Computed values

crystal  symmetry  case  theory  result
rhombohedral YSc2In2N5  R-3m  -  MACE-MPA-0+D3(BJ) (machine-learned potential)  lowest optical-branch frequency at the BZ center (negative for an imaginary mode) 74.61 1/cm
orthorhombic SrHfO3  Imma  -1% uniaxial strain along [100]  DFT-PBEsol  lowest optical-branch frequency at the BZ center (negative for an imaginary mode) 78.44 1/cm; one-third of the trace of the high-frequency dielectric tensor 4.438; orientationally averaged refractive index in the long-wavelength limit 2.107
rhombohedral Li2TaPO6  R3  -  DFT-PBE  lowest optical-branch frequency at the BZ center (negative for an imaginary mode) 172.4 1/cm
galena (PbS)  Fm-3m  +1.2% uniaxial strain along [001]  PET-OMat-S (machine-learned potential)  lowest optical-branch frequency at the BZ center (negative for an imaginary mode) -28.51 1/cm